AlRuY2 in P4/mmm by HSE06 -> calculated band gap 0.00 eV